Relaxed structures from a DFT study of these cases:
- the reaction Ga* + F* + CH3SH(g) → Ga(SCH3)* + HF(g) at a top Ga atom (originally bonded to 5 F) on GaF3(01-12) at its fivefold site
- the reaction Ga(SCH3)* + 2 F* → Ga vacancy + GaF2(SCH3)(g) at a top Ga atom (originally bonded to 5 F) on GaF3(01-12) at its fivefold site
- the reaction Ga* + 3 F* → Ga vacancy + GaF3(g) at a top Ga atom (originally bonded to 5 F) on GaF3(01-12) at its fivefold site
- the reaction Ga* + 3 F* + CH3SH(g) → Ga vacancy + GaF2(SCH3)(g) + HF(g) at a top Ga atom (originally bonded to 5 F) on GaF3(01-12) at its fivefold site
- the vacancy left by removing a top Ga atom (originally bonded to 5 F) and 3 F on GaF3(01-12) at its fivefold site
- the etch reaction GaF3(s) + CH3SH(g) → GaF2(SCH3)(g) + HF(g) of bulk GaF3 (R-3c)
- a top Ga atom (originally bonded to 5 F) carrying 1 SCH3 (the surface has 1 F fewer) on GaF3(01-12) at its fivefold site

They can include metastable forms and reference structures, such as a clean host or a free molecule. Learned potentials proposed many of the starting structures, and made any amorphous part.

A slab (CF143Ga48H3S), relaxed in r2SCAN+rVV10 with the first 56 atoms held:
196
Lattice="14.2072 0 0 0.9766 14.1736 0 0 0 30" pbc="T T F"
F 6.819 0.623 6
F 13.922 0.623 6
F 3.511 4.167 6.001
F 10.614 4.166 6
F 7.306 7.71 6
F 14.411 7.71 6
F 3.999 11.253 6
F 11.103 11.253 6
F 2.131 0.551 7.268
F 9.235 0.551 7.268
F 4.355 1.89 7.332
F 11.459 1.89 7.331
F 5.927 4.095 7.269
F 13.031 4.095 7.268
F 1.047 5.433 7.332
F 8.151 5.433 7.331
F 2.62 7.638 7.269
F 9.723 7.638 7.268
F 4.843 8.977 7.332
F 11.947 8.977 7.331
F 6.415 11.182 7.269
F 13.519 11.181 7.269
F 1.536 12.52 7.332
F 8.639 12.52 7.331
Ga 0.254 0.226 7.605
Ga 7.357 0.226 7.605
Ga 4.05 3.77 7.606
Ga 11.153 3.77 7.605
Ga 0.742 7.313 7.606
Ga 7.846 7.313 7.605
Ga 4.538 10.857 7.606
Ga 11.642 10.857 7.605
Ga 3.792 0.278 8.02
Ga 10.896 0.278 8.02
Ga 0.484 3.821 8.02
Ga 7.588 3.821 8.02
Ga 4.28 7.365 8.02
Ga 11.384 7.365 8.02
Ga 0.973 10.908 8.02
Ga 8.076 10.908 8.02
F 7.137 2.047 8.249
F 14.241 2.047 8.249
F 2.252 3.317 8.225
F 9.355 3.317 8.225
F 3.829 5.591 8.25
F 10.933 5.591 8.249
F 6.048 6.86 8.226
F 13.151 6.86 8.225
F 7.626 9.134 8.249
F 14.729 9.134 8.25
F 2.74 10.403 8.226
F 9.844 10.403 8.225
F 4.318 12.678 8.249
F 11.421 12.678 8.249
F 6.536 13.947 8.225
F 13.639 13.947 8.225
F 4.578 3.434 9.458
F 11.675 3.441 9.461
F 1.232 7.027 9.499
F 8.368 6.989 9.461
F 5.06 10.536 9.468
F 12.163 10.545 9.47
F 1.745 14.075 9.473
F 8.86 14.077 9.465
F 3.421 0.873 9.713
F 10.528 0.88 9.712
F 7.221 4.423 9.711
F 14.305 4.395 9.706
F 3.923 7.971 9.708
F 11.007 7.992 9.697
F 7.705 11.513 9.711
F 14.816 11.492 9.722
F 11.897 5.797 10.842
F 6.259 7.971 10.847
F 5.774 0.88 10.858
F 12.879 0.893 10.882
F 1.011 2.225 10.871
F 8.126 2.243 10.871
F 2.462 4.411 10.869
F 9.572 4.437 10.862
F 4.833 5.771 10.857
F 13.363 8.006 10.916
F 1.503 9.324 10.937
F 8.603 9.335 10.873
F 2.95 11.509 10.876
F 10.051 11.532 10.863
F 5.299 12.864 10.881
F 12.405 12.884 10.879
Ga 0.474 0.456 11.234
Ga 7.579 0.468 11.216
Ga 4.275 4.003 11.201
Ga 11.376 4.02 11.207
Ga 8.054 7.556 11.21
Ga 4.751 11.086 11.224
Ga 11.857 11.109 11.223
Ga 0.957 7.548 11.309
Ga 11.609 7.577 11.45
Ga 4.031 0.464 11.478
Ga 11.134 0.483 11.484
Ga 0.715 4.001 11.469
Ga 7.832 4.017 11.478
Ga 4.52 7.545 11.478
Ga 1.205 11.095 11.503
Ga 8.312 11.106 11.48
F 2.225 0.045 11.835
F 9.326 0.06 11.834
F 3.748 2.293 11.839
F 10.83 2.312 11.834
F 6.027 3.582 11.82
F 13.106 3.593 11.838
F 7.531 5.842 11.842
F 14.561 5.814 11.77
F 2.733 7.09 11.789
F 9.797 7.145 11.804
F 11.302 9.408 11.831
F 6.505 10.684 11.831
F 8.021 12.935 11.844
F 4.233 9.376 11.85
F 13.597 10.699 11.85
F 0.915 12.928 11.851
F 0.115 1.079 13.023
F 7.21 1.109 12.986
F 3.928 4.629 12.968
F 11.045 4.669 12.987
F 7.675 8.197 12.979
F 4.388 11.723 12.998
F 11.481 11.769 12.991
F 0.698 8.097 13.099
F 4.58 0.118 13.234
F 11.68 0.145 13.245
F 1.177 3.556 13.22
F 8.408 3.677 13.226
F 5.087 7.202 13.227
F 12.083 7.215 13.197
F 8.85 10.768 13.242
F 1.751 10.801 13.267
F 1.596 5.857 13.979
F 2.501 1.03 14.439
F 11.968 2.47 14.414
F 6.336 4.581 14.386
F 10.03 8.17 14.409
F 6.755 11.648 14.449
F 9.587 1.033 14.451
F 4.948 2.41 14.458
F 8.675 5.999 14.483
F 3.006 8.014 14.465
F 5.345 9.514 14.509
F 12.391 9.566 14.456
F 13.861 11.652 14.493
F 9.145 13.076 14.478
Ga 4.556 4.205 14.628
F 2.003 13.095 14.627
Ga 0.704 0.746 14.723
Ga 7.784 0.699 14.673
Ga 11.573 4.253 14.679
Ga 8.243 7.792 14.666
Ga 4.953 11.313 14.687
Ga 12.054 11.368 14.681
F 13.405 4.553 14.785
Ga 1.231 7.539 14.883
Ga 1.109 4.323 15.027
Ga 11.807 7.81 15.028
Ga 4.3 0.664 15.085
Ga 11.394 0.72 15.085
Ga 8.105 4.224 15.081
Ga 4.767 7.736 15.098
Ga 1.444 11.22 15.135
Ga 8.554 11.313 15.095
F 13.595 7.311 15.204
F 2.91 3.701 15.286
F 6.15 0.233 15.385
F 13.255 0.369 15.43
F 7.631 2.375 15.428
F 9.942 3.772 15.384
F 4.356 5.85 15.427
F 11.348 5.929 15.404
F 6.625 7.31 15.378
F 1.039 9.355 15.428
F 8.096 9.461 15.443
F 3.322 10.864 15.405
F 10.415 10.92 15.399
F 4.813 12.996 15.441
F 11.927 13.047 15.449
F 0.63 2.469 15.51
F 3.929 1.257 16.681
F 11.048 1.341 16.677
F 7.712 4.775 16.685
S 1.453 5.915 16.723
F 4.437 8.248 16.731
F 11.49 8.281 16.682
F 8.188 11.876 16.701
F 1.066 11.736 16.754
H 13.271 6.101 17.195
C 14.18 6.009 17.776
H 14.167 5.111 18.391
H 14.299 6.882 18.414

A slab (CF143Ga48H3S), relaxed in r2SCAN+rVV10 with the first 56 atoms held:
196
Lattice="14.2072 0 0 0.9766 14.1736 0 0 0 30" pbc="T T F"
F 6.819 0.623 6
F 13.922 0.623 6
F 3.511 4.167 6.001
F 10.614 4.166 6
F 7.306 7.71 6
F 14.411 7.71 6
F 3.999 11.253 6
F 11.103 11.253 6
F 2.131 0.551 7.268
F 9.235 0.551 7.268
F 4.355 1.89 7.332
F 11.459 1.89 7.331
F 5.927 4.095 7.269
F 13.031 4.095 7.268
F 1.047 5.433 7.332
F 8.151 5.433 7.331
F 2.62 7.638 7.269
F 9.723 7.638 7.268
F 4.843 8.977 7.332
F 11.947 8.977 7.331
F 6.415 11.182 7.269
F 13.519 11.181 7.269
F 1.536 12.52 7.332
F 8.639 12.52 7.331
Ga 0.254 0.226 7.605
Ga 7.357 0.226 7.605
Ga 4.05 3.77 7.606
Ga 11.153 3.77 7.605
Ga 0.742 7.313 7.606
Ga 7.846 7.313 7.605
Ga 4.538 10.857 7.606
Ga 11.642 10.857 7.605
Ga 3.792 0.278 8.02
Ga 10.896 0.278 8.02
Ga 0.484 3.821 8.02
Ga 7.588 3.821 8.02
Ga 4.28 7.365 8.02
Ga 11.384 7.365 8.02
Ga 0.973 10.908 8.02
Ga 8.076 10.908 8.02
F 7.137 2.047 8.249
F 14.241 2.047 8.249
F 2.252 3.317 8.225
F 9.355 3.317 8.225
F 3.829 5.591 8.25
F 10.933 5.591 8.249
F 6.048 6.86 8.226
F 13.151 6.86 8.225
F 7.626 9.134 8.249
F 14.729 9.134 8.25
F 2.74 10.403 8.226
F 9.844 10.403 8.225
F 4.318 12.678 8.249
F 11.421 12.678 8.249
F 6.536 13.947 8.225
F 13.639 13.947 8.225
F 4.571 3.445 9.465
F 11.677 3.444 9.463
F 1.248 7.007 9.489
F 8.37 6.987 9.459
F 5.059 10.533 9.466
F 12.167 10.533 9.464
F 1.752 14.08 9.466
F 8.856 14.075 9.464
F 3.423 0.877 9.711
F 10.522 0.879 9.709
F 7.215 4.422 9.709
F 14.325 4.423 9.712
F 3.906 7.967 9.709
F 11.013 7.979 9.703
F 7.704 11.51 9.71
F 14.822 11.483 9.724
F 6.259 7.974 10.846
F 5.772 0.883 10.861
F 12.874 0.89 10.859
F 1.019 2.244 10.871
F 8.118 2.24 10.871
F 2.465 4.43 10.865
F 9.566 4.427 10.858
F 4.818 5.781 10.866
F 11.909 5.785 10.855
F 13.371 7.98 10.904
F 1.507 9.323 10.919
F 8.607 9.329 10.865
F 2.951 11.51 10.884
F 10.057 11.52 10.855
F 5.3 12.87 10.875
F 12.403 12.872 10.867
Ga 0.471 0.468 11.221
Ga 7.576 0.464 11.217
Ga 4.268 4.009 11.217
Ga 11.372 4.009 11.214
Ga 8.058 7.552 11.209
Ga 4.758 11.093 11.219
Ga 11.861 11.097 11.215
Ga 0.965 7.552 11.268
Ga 4.029 0.47 11.481
Ga 11.133 0.47 11.475
Ga 0.723 4.014 11.484
Ga 7.824 4.014 11.476
Ga 4.519 7.554 11.471
Ga 11.61 7.561 11.461
Ga 1.211 11.097 11.516
Ga 8.317 11.1 11.476
F 9.323 0.05 11.824
F 2.22 0.053 11.825
F 3.735 2.3 11.84
F 10.838 2.298 11.834
F 6.016 3.591 11.825
F 13.12 3.596 11.826
F 7.526 5.843 11.834
F 2.723 7.119 11.832
F 9.801 7.135 11.81
F 4.233 9.381 11.843
F 11.315 9.391 11.829
F 6.509 10.68 11.826
F 13.601 10.686 11.846
F 0.903 12.932 11.826
F 8.022 12.927 11.841
F 0.426 5.838 11.861
F 0.114 1.123 12.985
F 7.212 1.095 12.988
F 3.907 4.645 12.988
F 11.008 4.634 12.984
F 7.701 8.191 12.979
F 4.401 11.729 12.989
F 11.494 11.732 12.987
F 0.657 8.164 13.069
F 4.57 0.131 13.236
F 11.668 0.114 13.227
F 1.263 3.676 13.242
F 8.362 3.665 13.228
F 5.084 7.204 13.217
F 12.105 7.193 13.202
F 8.87 10.752 13.227
F 1.714 10.747 13.281
F 2.057 13.079 14.299
F 9.587 1.017 14.448
F 6.281 4.559 14.449
F 12.473 9.511 14.442
F 6.797 11.66 14.431
F 2.494 1.018 14.482
F 4.872 2.434 14.465
F 11.951 2.414 14.459
F 13.376 4.512 14.486
F 1.613 5.959 14.518
F 8.666 5.968 14.453
F 3.014 8.117 14.472
F 10.077 8.111 14.465
F 5.378 9.525 14.474
F 13.868 11.711 14.513
F 9.159 13.057 14.482
Ga 0.689 0.677 14.671
Ga 7.791 0.684 14.674
Ga 4.479 4.23 14.676
Ga 11.568 4.209 14.675
Ga 8.279 7.765 14.662
Ga 5.004 11.331 14.667
Ga 12.076 11.308 14.668
Ga 1.18 7.738 14.797
Ga 4.299 0.679 15.101
Ga 11.387 0.655 15.086
Ga 0.984 4.203 15.106
Ga 8.081 4.208 15.087
Ga 11.874 7.717 15.066
Ga 4.796 7.752 15.062
Ga 8.588 11.289 15.087
F 13.643 7.097 15.201
Ga 1.503 11.418 15.158
F 13.244 0.231 15.342
F 6.152 0.228 15.37
F 0.534 2.351 15.443
F 7.621 2.359 15.431
F 9.923 3.742 15.362
F 2.846 3.763 15.38
F 4.33 5.907 15.434
F 11.352 5.877 15.425
F 6.643 7.299 15.35
F 8.111 9.442 15.419
F 10.438 10.842 15.369
F 3.378 10.9 15.396
F 4.84 13.004 15.436
F 11.882 12.987 15.43
S 0.754 9.463 16.216
F 1.396 12.371 16.65
F 11.045 1.216 16.698
F 3.974 1.252 16.712
F 0.655 4.78 16.717
F 7.734 4.786 16.692
F 4.543 8.294 16.709
F 11.596 8.311 16.681
F 8.221 11.836 16.698
H 2.876 9.148 17.376
C 1.854 9.364 17.667
H 1.77 10.34 18.142
H 1.448 8.588 18.311

A slab (CF143Ga48H3S), relaxed in r2SCAN+rVV10 with the first 56 atoms held:
196
Lattice="14.2072 0 0 0.9766 14.1736 0 0 0 30" pbc="T T F"
F 6.819 0.623 6
F 13.922 0.623 6
F 3.511 4.167 6.001
F 10.614 4.166 6
F 7.306 7.71 6
F 14.411 7.71 6
F 3.999 11.253 6
F 11.103 11.253 6
F 2.131 0.551 7.268
F 9.235 0.551 7.268
F 4.355 1.89 7.332
F 11.459 1.89 7.331
F 5.927 4.095 7.269
F 13.031 4.095 7.268
F 1.047 5.433 7.332
F 8.151 5.433 7.331
F 2.62 7.638 7.269
F 9.723 7.638 7.268
F 4.843 8.977 7.332
F 11.947 8.977 7.331
F 6.415 11.182 7.269
F 13.519 11.181 7.269
F 1.536 12.52 7.332
F 8.639 12.52 7.331
Ga 0.254 0.226 7.605
Ga 7.357 0.226 7.605
Ga 4.05 3.77 7.606
Ga 11.153 3.77 7.605
Ga 0.742 7.313 7.606
Ga 7.846 7.313 7.605
Ga 4.538 10.857 7.606
Ga 11.642 10.857 7.605
Ga 3.792 0.278 8.02
Ga 10.896 0.278 8.02
Ga 0.484 3.821 8.02
Ga 7.588 3.821 8.02
Ga 4.28 7.365 8.02
Ga 11.384 7.365 8.02
Ga 0.973 10.908 8.02
Ga 8.076 10.908 8.02
F 7.137 2.047 8.249
F 14.241 2.047 8.249
F 2.252 3.317 8.225
F 9.355 3.317 8.225
F 3.829 5.591 8.25
F 10.933 5.591 8.249
F 6.048 6.86 8.226
F 13.151 6.86 8.225
F 7.626 9.134 8.249
F 14.729 9.134 8.25
F 2.74 10.403 8.226
F 9.844 10.403 8.225
F 4.318 12.678 8.249
F 11.421 12.678 8.249
F 6.536 13.947 8.225
F 13.639 13.947 8.225
F 4.583 3.423 9.451
F 11.673 3.45 9.466
F 1.233 7.005 9.49
F 8.369 6.997 9.475
F 5.073 10.535 9.466
F 12.121 10.567 9.492
F 1.758 14.08 9.457
F 8.848 14.078 9.469
F 3.413 0.866 9.714
F 10.52 0.872 9.713
F 7.221 4.42 9.713
F 14.308 4.408 9.709
F 3.935 7.98 9.705
F 11.022 7.957 9.716
F 7.711 11.499 9.72
F 14.806 11.533 9.688
F 2.463 4.391 10.836
F 4.848 5.762 10.847
F 2.967 11.499 10.834
F 5.754 0.872 10.863
F 12.869 0.892 10.864
F 1.008 2.224 10.885
F 8.111 2.241 10.881
F 9.565 4.439 10.86
F 11.921 5.79 10.88
F 6.276 7.964 10.868
F 13.376 7.962 10.915
F 1.54 9.3 10.893
F 8.606 9.331 10.907
F 10.044 11.532 10.914
F 5.289 12.856 10.901
F 12.403 12.877 10.934
Ga 0.46 0.457 11.208
Ga 7.563 0.465 11.22
Ga 4.271 3.998 11.187
Ga 11.37 4.021 11.218
Ga 8.075 7.551 11.238
Ga 4.755 11.076 11.224
Ga 0.971 7.537 11.292
Ga 11.849 11.098 11.29
Ga 1.202 11.082 11.421
Ga 4.015 0.458 11.482
Ga 11.118 0.484 11.484
Ga 0.715 4.002 11.467
Ga 7.829 4.015 11.485
Ga 4.528 7.534 11.465
Ga 11.626 7.565 11.491
Ga 8.308 11.107 11.5
F 2.744 7.032 11.739
F 13.619 10.588 11.721
F 2.207 0.049 11.834
F 9.305 0.062 11.833
F 3.74 2.288 11.839
F 10.817 2.32 11.826
F 6.016 3.582 11.816
F 13.111 3.582 11.831
F 0.421 5.804 11.848
F 9.815 7.132 11.845
F 4.26 9.364 11.845
F 11.292 9.374 11.849
F 6.501 10.685 11.85
F 0.941 12.921 11.792
F 7.534 5.84 11.855
F 7.999 12.936 11.851
F 0.08 1.044 13.015
F 7.153 1.112 12.985
F 3.894 4.634 12.952
F 11.004 4.687 12.988
F 7.699 8.196 13.023
F 4.371 11.681 13.028
F 0.686 8.074 13.078
F 11.507 11.673 13.063
F 11.656 0.236 13.245
F 1.26 3.615 13.218
F 8.395 3.675 13.239
F 5.128 7.189 13.213
F 1.812 10.83 13.155
F 4.508 0.072 13.253
F 12.152 7.237 13.259
F 8.799 10.769 13.281
F 13.877 11.934 13.835
F 3.045 8.261 13.983
F 9.516 1.085 14.387
F 4.845 2.354 14.392
F 6.292 4.466 14.376
F 13.407 4.603 14.441
F 1.69 5.933 14.377
F 12.537 9.586 14.436
F 2.4 0.934 14.469
F 11.93 2.529 14.482
F 8.538 6.013 14.529
F 9.098 13.089 14.472
Ga 4.494 4.14 14.6
F 10.063 8.071 14.566
F 6.668 11.571 14.59
Ga 7.73 0.701 14.67
Ga 0.585 0.77 14.738
Ga 11.585 4.329 14.681
Ga 8.228 7.813 14.73
Ga 4.828 11.348 14.76
Ga 12.275 11.405 14.798
Ga 1.4 7.744 14.851
F 5.161 9.543 14.894
Ga 1.136 11.336 14.878
F 1.829 13.098 14.936
Ga 1.007 4.27 15.032
Ga 4.584 7.696 15.015
Ga 4.236 0.649 15.091
Ga 11.288 0.784 15.083
Ga 8.064 4.206 15.098
Ga 11.983 7.84 15.088
Ga 8.627 11.311 15.124
F 2.858 3.738 15.344
F 0.968 9.546 15.256
F 6.089 0.234 15.382
F 9.925 3.886 15.388
F 4.43 5.793 15.391
F 13.835 7.341 15.358
F 6.488 7.457 15.421
F 3.069 11.03 15.404
F 10.514 10.953 15.374
F 11.886 13.123 15.387
F 13.143 0.412 15.462
F 0.529 2.444 15.479
F 7.6 2.36 15.463
F 11.489 5.971 15.479
F 8.135 9.469 15.513
F 4.728 13.012 15.527
F 13.824 11.425 16.088
F 3.887 1.295 16.672
F 10.879 1.371 16.674
F 7.621 4.757 16.695
F 0.725 4.875 16.652
S 2.984 7.951 16.705
F 11.661 8.407 16.703
F 8.263 11.89 16.725
H 2.737 5.61 17.323
C 3.06 6.517 17.82
H 4.079 6.432 18.187
H 2.386 6.74 18.643

A slab (CF143Ga48H3S), relaxed in r2SCAN+rVV10 with the first 56 atoms held:
196
Lattice="14.2072 0 0 0.9766 14.1736 0 0 0 30" pbc="T T F"
F 6.819 0.623 6
F 13.922 0.623 6
F 3.511 4.167 6.001
F 10.614 4.166 6
F 7.306 7.71 6
F 14.411 7.71 6
F 3.999 11.253 6
F 11.103 11.253 6
F 2.131 0.551 7.268
F 9.235 0.551 7.268
F 4.355 1.89 7.332
F 11.459 1.89 7.331
F 5.927 4.095 7.269
F 13.031 4.095 7.268
F 1.047 5.433 7.332
F 8.151 5.433 7.331
F 2.62 7.638 7.269
F 9.723 7.638 7.268
F 4.843 8.977 7.332
F 11.947 8.977 7.331
F 6.415 11.182 7.269
F 13.519 11.181 7.269
F 1.536 12.52 7.332
F 8.639 12.52 7.331
Ga 0.254 0.226 7.605
Ga 7.357 0.226 7.605
Ga 4.05 3.77 7.606
Ga 11.153 3.77 7.605
Ga 0.742 7.313 7.606
Ga 7.846 7.313 7.605
Ga 4.538 10.857 7.606
Ga 11.642 10.857 7.605
Ga 3.792 0.278 8.02
Ga 10.896 0.278 8.02
Ga 0.484 3.821 8.02
Ga 7.588 3.821 8.02
Ga 4.28 7.365 8.02
Ga 11.384 7.365 8.02
Ga 0.973 10.908 8.02
Ga 8.076 10.908 8.02
F 7.137 2.047 8.249
F 14.241 2.047 8.249
F 2.252 3.317 8.225
F 9.355 3.317 8.225
F 3.829 5.591 8.25
F 10.933 5.591 8.249
F 6.048 6.86 8.226
F 13.151 6.86 8.225
F 7.626 9.134 8.249
F 14.729 9.134 8.25
F 2.74 10.403 8.226
F 9.844 10.403 8.225
F 4.318 12.678 8.249
F 11.421 12.678 8.249
F 6.536 13.947 8.225
F 13.639 13.947 8.225
F 4.578 3.434 9.458
F 11.674 3.441 9.462
F 1.234 7.027 9.497
F 8.369 6.989 9.461
F 5.06 10.536 9.468
F 12.163 10.545 9.47
F 1.745 14.075 9.473
F 8.86 14.077 9.465
F 3.42 0.873 9.713
F 10.528 0.881 9.711
F 7.221 4.423 9.711
F 14.305 4.393 9.707
F 3.924 7.972 9.708
F 11.007 7.992 9.697
F 7.705 11.513 9.71
F 14.816 11.491 9.722
F 11.897 5.797 10.843
F 6.26 7.972 10.847
F 5.773 0.88 10.858
F 12.879 0.893 10.882
F 1.011 2.224 10.873
F 8.126 2.243 10.872
F 2.462 4.41 10.869
F 9.572 4.437 10.864
F 4.834 5.771 10.857
F 13.364 8.006 10.915
F 1.504 9.325 10.936
F 8.603 9.336 10.873
F 2.95 11.509 10.877
F 10.051 11.532 10.863
F 5.299 12.865 10.881
F 12.405 12.884 10.879
Ga 0.474 0.456 11.235
Ga 7.578 0.468 11.215
Ga 4.275 4.003 11.201
Ga 11.376 4.02 11.207
Ga 8.055 7.556 11.21
Ga 4.751 11.086 11.224
Ga 11.857 11.109 11.223
Ga 0.958 7.547 11.306
Ga 4.031 0.464 11.478
Ga 11.133 0.484 11.483
Ga 0.716 4.001 11.471
Ga 7.831 4.017 11.478
Ga 4.521 7.545 11.477
Ga 11.609 7.578 11.45
Ga 1.206 11.095 11.504
Ga 8.312 11.107 11.48
F 2.225 0.045 11.836
F 9.326 0.059 11.832
F 3.748 2.293 11.839
F 10.83 2.312 11.836
F 6.027 3.582 11.821
F 13.106 3.594 11.839
F 7.531 5.843 11.842
F 14.561 5.814 11.768
F 2.734 7.089 11.787
F 9.797 7.146 11.805
F 4.234 9.376 11.85
F 11.302 9.408 11.831
F 6.505 10.684 11.831
F 8.021 12.936 11.844
F 13.597 10.699 11.851
F 0.914 12.928 11.851
F 0.114 1.077 13.025
F 7.208 1.109 12.985
F 3.927 4.629 12.968
F 11.046 4.669 12.989
F 7.678 8.197 12.98
F 4.388 11.724 12.998
F 11.482 11.769 12.991
F 0.701 8.098 13.095
F 4.577 0.12 13.235
F 11.682 0.146 13.243
F 1.173 3.555 13.223
F 8.407 3.677 13.227
F 5.094 7.202 13.224
F 12.08 7.214 13.197
F 8.851 10.769 13.242
F 1.751 10.805 13.269
F 1.6 5.851 13.974
F 2.498 1.031 14.442
F 9.584 1.036 14.438
F 11.968 2.472 14.421
F 6.334 4.58 14.387
F 3.012 8.019 14.446
F 10.033 8.167 14.421
F 6.756 11.652 14.449
F 4.942 2.413 14.459
F 8.673 5.999 14.483
F 5.348 9.517 14.507
F 12.392 9.565 14.451
F 13.861 11.652 14.498
F 9.146 13.077 14.482
Ga 4.554 4.208 14.629
F 1.997 13.098 14.641
Ga 7.784 0.7 14.672
Ga 0.701 0.75 14.727
Ga 11.572 4.254 14.682
Ga 8.244 7.792 14.667
Ga 4.954 11.316 14.687
Ga 12.054 11.366 14.68
F 13.405 4.555 14.795
Ga 1.24 7.54 14.875
Ga 1.108 4.329 15.03
Ga 11.814 7.809 15.032
Ga 4.297 0.665 15.086
Ga 11.388 0.719 15.082
Ga 8.104 4.224 15.081
Ga 4.768 7.741 15.092
Ga 1.444 11.219 15.138
Ga 8.554 11.314 15.096
F 13.6 7.308 15.195
F 2.907 3.71 15.295
F 6.149 0.236 15.383
F 13.25 0.375 15.434
F 7.632 2.375 15.429
F 9.941 3.774 15.387
F 4.356 5.855 15.423
F 11.349 5.931 15.408
F 6.624 7.313 15.38
F 1.042 9.353 15.425
F 8.095 9.462 15.442
F 3.323 10.866 15.404
F 10.415 10.918 15.398
F 4.812 12.998 15.441
F 11.923 13.046 15.445
F 0.63 2.474 15.514
F 3.928 1.258 16.682
F 11.02 1.326 16.674
F 7.711 4.775 16.686
S 1.465 5.947 16.716
F 4.428 8.25 16.724
F 11.509 8.288 16.686
F 8.187 11.873 16.703
F 1.064 11.715 16.764
H 13.279 5.998 17.201
C 14.196 6.13 17.764
H 14.222 7.135 18.18
H 14.278 5.399 18.564
